Calculations on an interstitial H atom next to an interstitial N atom in monoclinic HfO2 (spin state with total moment 1 μB for defect charge +3 and 0 μB for defect charge +2, metastable form of the defect at charge +2) with r2SCAN (remark: the pair isn't bound at some charges; such values missed their lab check) yield an effective phonon energy (charge +3, along the +3/+2 configuration coordinate) of 29 meV, a relaxation energy (charge +2, from the geometry of charge +3) of 1.97 eV, a Huang Rhys factor (charge +2, from the geometry of charge +3) of 40, an effective phonon energy (charge +2, along the +3/+2 configuration coordinate) of 46 meV and an emission width at 0 K (electron capture at charge +3) of 0.50 eV.